Computed values

* bare TiN(100) slab, reaction Ru(C6H6)(chd) → Ru(chd)* + C6H6* (Ru(C6H6)(chd) = (benzene)(1,3-cyclohexadiene)ruthenium) at a full inhibitor layer of bis(dimethylamino)dimethylsilane (bound by SiMe2(NMe2)2 → SiC4H12N* + C2H6N*; 1.1 per nm²), 1.78 nm² of surface per supercell: optB88-vdW//r²SCAN+rVV10 (remark: not checked against measurements; an unconfirmed saddle) E_TS − E(separated reactants) 0.84 eV, ΔE_TS = E_TS(with inhibitor) − E_TS(without inhibitor), best site on each surface 1.82 eV
* Si₂₇C₁₈O₄₅H₅₄ model of organosilicate glass (SiCOH) with a methyl-to-silicon ratio of 2:3, reaction Si-O + H2O → Si-OH + H-O of one molecule with one Si-O bond, local geometry of one site selected for a low transition state: Si–O 1.61 Å, Si–O–Si 133°, 4 O nearest neighbours at the attacked Si, 2 Si at the leaving O: r²SCAN+rVV10 (remark: barely checked against measurements; the glass is a bond-switching model; probably about 0.2 eV too low, to judge by coupled cluster on molecules) reaction barrier measured from the free molecule and the empty glass 0.89 eV, E_a (from the molecule's lowest state next to the bond) 1.15 eV
* clean W(110), reaction HfCpCl3 → Hf(C5H5)Cl2* + Cl* (HfCpCl3 = trichloro(cyclopentadienyl)hafnium) at a full inhibitor layer of aniline (bound by aniline → C6H6N* + ½ H2; 2.0 per nm²), 1.48 nm² of surface per supercell: optB88-vdW//r²SCAN+rVV10 (remark: not checked against measurements; from a constrained structure, not a true saddle) E_TS − E(separated reactants) -0.82 eV
* amorphous Al₂O₃ with 7.2×10¹⁴ OH/cm², reaction Mo(CO)6 → Mo(CO)5* + CO at a full inhibitor layer of hexanethiol (bound by HexSH + OH* → C6H13S* + H2O; 4.5 per nm²), 1.11 nm² of surface per supercell: ωB97M-V//r²SCAN+rVV10 (remark: not checked against measurements; from a constrained structure, not a true saddle; one patch of a glass that a learned potential made; the slab has a lower form) E_TS − E(separated reactants) 4.58 eV, ΔE‡ (from the adsorbed state) 5.05 eV
* clean Mo(110), reaction C4H9S* + H2O → BuSH + OH* at a full inhibitor layer of butanethiol (bound by BuSH → C4H9S* + ½ H2; 5.9 per nm²), 1.54 nm² of surface per supercell: rev-vdW-DF2//r²SCAN+rVV10 (remark: r2SCAN+rVV10 missed its lab check on layers' densities and losses; a higher saddle may lie on the way) E_TS − E(separated reactants) 0.53 eV, largest E_a from a path minimum 0.35 eV
* dried a-SiO₂ with strained, exposed Si sites and 1.4 free OH/nm², reaction MoO2Cl2 → MoO2Cl2* (in which the surface's O-Si bond parts) at a full inhibitor layer of aniline (bound by aniline → C6H6N* + H*; 1.4 per nm²), 1.45 nm² of surface per supercell: optB88-vdW//r²SCAN+rVV10 (remark: not checked against measurements; one patch of a glass that a learned potential made; the slab has a lower form) E_TS − E(separated reactants) -0.13 eV, ΔE‡ (from the adsorbed state) 0.65 eV, ΔE_rxn (separated reactants → adsorbed products) -1.23 eV
* clean Ru(0001), reaction Hf(NMe2)4 → C8H23HfN4* + H* (by C-H scission; Hf(NMe2)4 = tetrakis(dimethylamido)hafnium) at a full inhibitor layer of hexanethiol (bound by HexSH → C6H13S* + ½ H2; 5.7 per nm²), 1.57 nm² of surface per supercell: rev-vdW-DF2//r²SCAN+rVV10 (remark: not checked against measurements; from a constrained structure, not a true saddle) E_TS − E(separated reactants) 7.44 eV, ΔE‡ (from the adsorbed state) 7.85 eV, ΔE_TS = E_TS(with inhibitor) − E_TS(without inhibitor), best site on each surface 10.27 eV
* hydroxylated m-ZrO₂(1̄11) with 4.5 bridging OH/nm², reaction O-H* + Zr(NMe2)4 → O-Zr(NMe2)3* + HNMe2 (Zr(NMe2)4 = tetrakis(dimethylamido)zirconium) at a full inhibitor layer of (dimethylamino)trimethylsilane (bound by SiMe3(NMe2) + H* → SiC3H9* + C2H7N; 3.0 per nm²), less one molecule per cell,, 1.33 nm² of surface per supercell: optB88-vdW//r²SCAN+rVV10 (remark: not checked against measurements; a higher saddle may lie on the way; an unconfirmed saddle) E_TS − E(separated reactants) -0.74 eV, ΔE‡ (from the adsorbed state) 0.49 eV, ΔE_TS = E_TS(with inhibitor) − E_TS(without inhibitor), best site on each surface 1.60 eV
* amorphous Si₃N₄ surface with 4.3 NH₂ nm⁻² and 4.3 NH nm⁻², reaction RuO4 → RuO4* (in which the surface's Si-N bond parts) at a full inhibitor layer of trichloro(propyl)silane (bound by Si(nPr)Cl3 + H* → SiC3H7Cl2* + HCl; 2.6 per nm²), 1.16 nm² of surface per supercell: optB88-vdW//r²SCAN+rVV10 (remark: not checked against measurements; from a constrained structure, not a true saddle; its edge-sharing tetrahedra may be unusually reactive; its electronic state is in doubt; one patch of a glass that a learned potential made; the slab has a lower form) E_TS − E(separated reactants) 3.50 eV, ΔE‡ (from the adsorbed state) 4.03 eV, ΔE_TS = E_TS(with inhibitor) − E_TS(without inhibitor), best site on each surface 3.32 eV
* amorphous TiO₂ with 4.1×10¹⁴ OH/cm², reaction TiCl4 → TiCl3* + Cl*, 1.46 nm² of surface per supercell: optB88-vdW//r²SCAN+rVV10 (remark: r2SCAN+rVV10 missed its lab check on barriers; one patch of a glass that a learned potential made) E_TS − E(separated reactants) -0.89 eV
* amorphous HfO₂ with 6.7×10¹⁴ OH/cm², reaction O-H* + Ru(EtCp)2 → O-Ru(EtCp)* + EtCpH (Ru(EtCp)2 = bis(ethylcyclopentadienyl)ruthenium) at a full inhibitor layer of butylphosphonic acid (bound by BuPO3H2 + OH* → PC4H10O3* + H2O; 3.3 per nm²), less one molecule per cell,, 1.19 nm² of surface per supercell: HSE06-D3(BJ)//r²SCAN+rVV10 (remark: not checked against measurements; an unconfirmed saddle; one patch of a glass that a learned potential made) E_TS − E(separated reactants) 0.85 eV, ΔE‡ (from the adsorbed state) 2.21 eV, ΔE_TS = E_TS(with inhibitor) − E_TS(without inhibitor), best site on each surface 0.12 eV
* clean Cu(111), reaction [C2F3O2]* + HfCl4 → Cl* + [C2F3O2]HfCl3* at a full inhibitor layer of CF3COOH (bound by CF3COOH → C2O2F3* + ½ H2; 6.1 per nm²), less one molecule per cell,, 1.48 nm² of surface per supercell: r²SCAN+rVV10 (remark: not checked against measurements; the top may be a constrained point on the way into the layer) E_TS − E(separated reactants) -0.32 eV
* amorphous Ta₂O₅ with 4.7×10¹⁴ OH/cm², reaction [C5H7O2]* + Hf(NMe2)4 → NMe2* + [C5H7O2]Hf(NMe2)3* (Hf(NMe2)4 = tetrakis(dimethylamido)hafnium) at a full inhibitor layer of acetylacetone (enol) (bound by Hacac + OH* → C5H7O2* + H2O; 3.1 per nm²), less one molecule per cell,, 1.27 nm² of surface per supercell: optB88-vdW//r²SCAN+rVV10 (remark: not checked against measurements; from a constrained structure, not a true saddle; one patch of a glass that a learned potential made; the slab has a lower form) E_TS − E(separated reactants) -1.15 eV
* amorphous Si₄₀O₇₀ (SiOₓ, x = 1.75), reaction Si-O + HF → Si-F + H-O of one molecule with one Si-O bond, single typical site: bond length 1.62 Å, Si under attack with 4 O neighbors, departing O with 2 Si neighbors and a bond angle of 135°: rev-vdW-DF2 on r²SCAN+rVV10 geometries (remark: barely checked against measurements; the glass is a bond-switching model; probably about 0.2 eV too low, to judge by coupled cluster on molecules; the attacked bond doesn't fully break; a higher saddle may lie on the way) reaction barrier measured from the free molecule and the empty glass 1.02 eV, E_a (from the molecule's lowest state next to the bond) 1.43 eV
* amorphous InGaZnO₄ with 6.9×10¹⁴ OH/cm², reaction [C6H6N]* + MoO2Cl2 → Cl* + [C6H6N]MoO2Cl at a full inhibitor layer of aniline (bound by aniline + OH* → C6H6N* + H2O; 4.3 per nm²), 1.16 nm² of surface per supercell: rev-vdW-DF2//r²SCAN+rVV10 (remark: not checked against measurements; from a constrained structure, not a true saddle; one patch of a glass that a learned potential made; the slab has a lower form) E_TS − E(separated reactants) 0.29 eV, ΔE‡ (from the adsorbed state) 0.79 eV
* non-crystalline MgSiO₃, reaction Si-O + H2O → Si-OH + H-O of one molecule with one Si-O bond, single typical site: bond length 1.62 Å, Si under attack with 4 O neighbors, departing O with 2 Si neighbors and a bond angle of 122°: PBE0-D3(BJ) on r²SCAN+rVV10 geometries (remark: barely checked against measurements; a learned potential made the glass; other bonds change too; probably about 0.2 eV too low, to judge by coupled cluster on molecules; the search is unsure in glasses with a metal; the highest of 2 saddles; the attacked bond doesn't fully break) reaction barrier measured from the free molecule and the empty glass 0.90 eV
* a-SiCN:H with 39 at.% H (modeled as Si₃₆N₂₂C₂₈H₅₄), reaction Si-N + NH3 → Si-NH2 + H-N of one molecule with one Si-N bond, attack at Si 4-fold coordinated by N, leaving N 3-fold coordinated by Si at 112° and 127° to the reacting bond, one 1.79 Å bond chosen for low product energy: r²SCAN+rVV10 (remark: barely checked against measurements; the glass is a bond-switching model; probably about 0.2 eV too low, to judge by coupled cluster on molecules) reaction barrier measured from the free molecule and the empty glass 3.04 eV, E_a (from the molecule's lowest state next to the bond) 3.47 eV